## MoOF<sub>4</sub>* → MoOF<sub>3</sub>* + F* on Mo(110) precovered with 10.7 O/nm², 1.12 nm² cell
RPBE//rev-vdW-DF2 results
remark: this method puts whole depositions too far uphill; the layer rearranges into a higher form than its reference, and a lower one may exist; an adsorbed state may be short-lived; the layer has a lower arrangement that the search missed
reaction energy for separately adsorbed reactants and products: -0.71 eV

## the reaction Ir(C2H4)(Cp)* → Ir(Cp)* + C2H4* on Ir(100)
r2SCAN+rVV10//rev-vdW-DF2 results
remark: this method puts whole depositions too far uphill; an adsorbate's ring lies on the surface, and has nearly left its metal
reaction energy for separately adsorbed reactants and products: -0.32 eV

## MgF2(110), ligand transfer F* + AlCl(CH3)2 → CH3* + AlFCl(CH3), which hands CH3 to a top Mg atom (originally bonded to 5 F; already with 1 CH3 in place of as many F), 1.58 nm² cell
HSE06-D3(BJ)//r2SCAN+rVV10 results
remark: not checked against measurements; the ligand ends on another atom
E<sub>rxn</sub>, isolated reactants to isolated products: 1.00 eV

## elementary step H<sub>2</sub>O* → OH* + H* on the Rh(111) surface precovered by 2.5 Me-amd nm⁻², 1.57 nm² cell, Me-amd: N,N'-dimethylacetamidinate
r2SCAN+rVV10//rev-vdW-DF2 results
remark: not checked against measurements; the slab's lower magnetic state isn't used
reaction energy for separately adsorbed reactants and products: -0.17 eV

## non-crystalline La<sub>2</sub>Si<sub>2</sub>O<sub>7</sub>, reaction Si-O + NH3 → Si-NH2 + H-O of one molecule with one Si-O bond, at one 1.61 Å bond picked as typical, with the attacked Si bonded to 4 O, and the leaving O to 1 Si and 2 La at angles of 95° and 139° to the bond
r2SCAN on r2SCAN+rVV10 geometries results
remark: the same calculation in r2SCAN+rVV10 missed its lab check on reaction energies; a learned potential made the glass; other bonds change too; the search is unsure in glasses with a metal; the attacked bond doesn't fully break
reaction energy relative to the gas-phase molecule and the pristine glass (negative = exothermic): 1.13 eV

## Mo(OH)Cl<sub>4</sub>_ads + H_ads → MoCl<sub>4</sub>_ads + H<sub>2</sub>O_ads on mixed Mo/Si-terminated tetragonal MoSi<sub>2</sub>(110)
RPBE//rev-vdW-DF2 results
remark: this method puts whole depositions too far uphill
reaction energy for separately adsorbed reactants and products: -0.09 eV

## AlH(CH<sub>3</sub>)F* fragmentation step giving AlHF* + CH<sub>3</sub>* on a RuAl(110) slab with an Al/Ru mixed termination
RPBE//rev-vdW-DF2 results
remark: this method puts whole depositions too far uphill
reaction energy for separately adsorbed reactants and products: -0.04 eV

## Ge(100)-(2×1) slab fully H-capped at the dimers, one H per dimer atom, etch step (*Ge)2(*GeH)GeCl + Cl(g) → (*Ge)2GeCl2 + *GeH• (Cl• breaking the Ge-Ge dimer bond), 1.28 nm² cell
RPBE//r2SCAN+rVV10 results
remark: not checked against measurements; without the halogen atom's spin-orbit coupling
product energy with respect to the separated reactants: -1.28 eV

## non-crystalline Zn<sub>2</sub>SiO<sub>4</sub>, reaction Zn-O + H2 → Zn-H + H-O of one molecule with one Zn-O bond, at one 1.94 Å bond picked as typical, with the attacked Zn bonded to 4 O, and the leaving O to 1 Si and 2 Zn at angles of 101° and 134° to the bond
rev-vdW-DF2 on r2SCAN+rVV10 geometries results
remark: the same calculation in r2SCAN+rVV10 missed its lab check on reaction energies; a learned potential made the glass; other bonds change too; the search is unsure in glasses with a metal; reducing the cations instead may be far more favourable
reaction energy relative to the gas-phase molecule and the pristine glass (negative = exothermic): 1.52 eV

## α-cristobalite SiO2(101) with 4.9 single silanols per nm², reaction O-SiH2(NEt2)* + OH → O-SiH2(NEtCHMe)* + H2O (hydrogen abstraction by a radical; following O-H* + SiH2(NEt2)2 → O-SiH2(NEt2)* + HNEt2; the grafted Si is bonded to one O of the surface), 1.63 nm² cell
HSE06-D3(BJ)//r2SCAN+rVV10 with a ωB97M-V cluster correction results
remark: not checked against measurements
E(separated products) − E(separated reactants): -1.07 eV
energy of the adsorbed products relative to the separated reactants, prior to desorption: -1.26 eV
gaseous product desorption energy: 0.20 eV

## otherwise H-covered 3C-SiC(001)-2×1, reaction AlCl3(g) → AlCl2* + Cl* (dissociative adsorption) at the two atoms of one dimer (bare Si and bare Si), 1.52 nm² cell
rev-vdW-DF2//r2SCAN+rVV10 results
remark: not checked against measurements
E<sub>rxn</sub> (product vs. separated reactants): -2.65 eV

## Hf(NH)F* → Hf(NH)* + F* on Hf/N-terminated HfN(100)
rev-vdW-DF2 results
remark: this method puts whole depositions too far uphill
reaction energy for separately adsorbed reactants and products: 0.81 eV

## otherwise bare GaAs (110) face strained −1.5% parallel to the surface, reaction H* + H* → H2(g) (recombinative desorption) at two bonded surface atoms (Ga-H and As-H), 1.31 nm² cell
rev-vdW-DF2//r2SCAN+rVV10 results
remark: not checked against measurements
reaction energy including product desorption: -0.03 eV
ΔE(ads. products), pre-desorption reaction energy: -0.07 eV
product desorption energy: 0.04 eV

## the reaction SiH2Cl2* → SiH2Cl* + Cl* on Ru/Si-terminated CsCl-type RuSi(110) precovered with 3.1 PF3 per nm², 0.97 nm² cell
r2SCAN+rVV10//rev-vdW-DF2 results
remark: not checked against measurements; it may split as it lands
reaction energy for separately adsorbed reactants and products: 0.07 eV

## the reaction AlCl2I* → AlClI* + Cl* on Al-terminated NiAl(100)
r2SCAN+rVV10//rev-vdW-DF2 results
remark: this method puts whole depositions too far uphill
reaction energy for separately adsorbed reactants and products: -0.02 eV

## *SiHN(C(CH<sub>3</sub>)(NCH<sub>3</sub>))(CH<sub>3</sub>) → *Me-amd + *SiH over Co(0001), Me-amd: N,N'-dimethylacetamidinate
rev-vdW-DF2 results
remark: not checked against measurements
reaction energy for separately adsorbed reactants and products: -0.05 eV